Simulation summary

formula & space group & functional & shear sound speed (polycrystalline) [km s⁻¹] & Θ$_D$ (elastic) [K] \\
\hline
Cs-K-Be-Bi compound Cs$_2$K$_2$BeBi$_2$ & R3m & PET-OMat-S (machine-learned potential) & 1.226 & 110.1 \\
Ba3Pt3AlZn2In3 & Cm & PBEsol & 1.623 & 183.4 \\
ordered In$_{1.5}$Ga$_{0.5}$S$_2$Te & P1 & HSE06 & 1.688 & 178.9 \\
potassium lithium tin telluride (K$_2$Li$_2$SnTe$_4$) & C222 & PBEsol & 0.997 & 103.5 \\
AsBiPSbSc$_4$ & P2/m & PET-MAD-S 1.6 (machine-learned potential) & 3.006 & 348.5 \\
Al$_4$As$_2$NP & R3m & HSE12s & 2.941 & 370.7 \\
Sc4Zr3TiIn4 & C2/m & PET-OMat-S (machine-learned potential) & 2.574 & 303.6 \\
Mg-Gd-Y compound Mg$_{10}$GdY & C2/m & MACE-MPA-0 (machine-learned potential) & 2.646 & 301.5 \\
Zn4TeSe3 & P-43m & Stillinger-Weber (force field) & 2.479 & 284.7 \\
ordered In$_{0.2}$Ga$_{0.4}$Al$_{0.4}$As & R3m & PBEsol & 2.800 & 322.3 \\
WRh2 & Immm & PBEsol & 3.065 & 421.5 \\
W3Ta4Mo5 & Imm2 & EAM (force field) & 2.709 & 355.0 \\